Simulation summary

| crystal | space group | system | theory | remark | substitutional energy [eV] |
|---|---|---|---|---|---|
| TaMo3Ge4Si4 | Pm | Ga substituting for Si (next to 3 Ge, 3 Mo, 2 Si and 2 Ta), 1 in 8 | optPBE-vdW | doubtful: it includes the strain energy of another functional's geometry | 0.68 |